| Formula | Case | Theory | Remark | Bond length O-Si [Å] | Bond length O-Ga (to the adsorbate) [Å] |
|---|---|---|---|---|---|
| am-SiO$_2$ with a surface OH concentration of 4.1 per nm² | surface O atom (bonded to Si, and to Ga of the adsorbate; 0.6 Å below the adsorbate-free surface's top heavy atom; one of 2 alike) beside the adsorbed product of the step O-H* + (O)2GaEt* → (O)3Ga* + C2H6 (earlier: GaEt3 binds at O-H and loses Et as C2H6, then the grafted group loses Et as C2H6 to another O-H), surface coverage 0.69 nm⁻² | r2SCAN+rVV10 | one small patch, and a learned potential made the glass; the surface is metastable, as it has a lower form; the product may have lower forms | 1.65 | 1.79 |